formula, space group, functional, result
Fe3Sb2O4Br4, "Cmce, no. 64", "r2SCAN+U+rVV10, by a search for non-collinear orders", M_tot (noncollinear) 0.00 μB per formula unit
Ag3ZnO2, P-4m2, r2SCAN, formation enthalpy -0.52 eV atom⁻¹